Zr<sub>4</sub>Sb<sub>2</sub>AsP(11-20) surface (space group P-3m1), 5.7 Å slab / PET-MAD-S 1.6 (machine-learned potential) / surface energy γ: 1.6 J/m²
LaAuSi (space group P-6m2), substitutional Y impurity at the La site (YLa), on 1 of 8 sublattice sites / r²SCAN / substitution energy: 0.2 eV
Zr<sub>5</sub>C<sub>2</sub>N<sub>3</sub>(110) surface (space group I4/mmm), 4.6 Å slab / SOGGA / electronic density of states near the Fermi level (within about 0.2 eV): 0.435 states/eV per atom
HfCoSi(001) surface (space group Pnma), 14.0 Å slab / BEEF-vdW / electronic density of states near the Fermi level (within about 0.2 eV): 0.843 states/eV per atom
ThCr2Si2-type SmCo2Si2 / HSE / electronic density of states near the Fermi level (within about 0.2 eV): 0.550 states/eV per atom / spin polarization near the Fermi level: 49.61 % / highest spin moment of any atom: 5.612 μB
La<sub>3</sub>NiSn (space group P6<sub>3</sub>/mmc), substitutional Pb impurity at the Sn site (PbSn), on 1 of 6 sublattice sites / r2SCAN+SOC (remark: doubtful: it includes the strain energy of another functional's geometry) / substitution energy: 0.1 eV
ZrRuFeSn (space group F-43m) / BEEF-vdW (remark: doubtful: it includes the strain energy of another functional's geometry) / formation energy per atom: -0.4 eV atom⁻¹
Hf<sub>2</sub>TiSe<sub>4</sub>Te<sub>2</sub> (space group C2/m), substitutional Y impurity at the Hf site (YHf), on 1 of 6 sublattice sites / r2SCAN+D3(BJ) / length of lattice vector a: 14.70 angstrom / lattice parameter b: 3.763 angstrom / c-axis lattice parameter: 9.035 angstrom / mean distance between the dopant and its 6 nearest neighbours: 2.893 angstrom / ΔV<sub>atom</sub>/V<sub>atom</sub>: 1.370 %
Ta<sub>2</sub>O<sub>5</sub> (space group Cmmm), substitutional Au impurity at the Ta site (AuTa), on 1 of 8 sublattice sites / AM05 (remark: doubtful: it includes the strain energy of another functional's geometry) / substitution energy: 13.1 eV
Au<sub>2</sub>Cu<sub>13</sub>(010) surface (space group P-1), 10.8 Å slab / HSE / computed energy gap: 0.0 eV
SrCuInSe<sub>3</sub> (space group Cmcm) / GGA-PBEsol (remark: doubtful: the gap is so narrow that the bands may be crossed or inverted) / computed energy gap: 0.1 eV
Mg<sub>4</sub>As<sub>3</sub>P<sub>5</sub> (space group P1) / GGA-PBEsol / average high-frequency dielectric constant: 8.342 / long-wavelength index of refraction (isotropic average): 2.888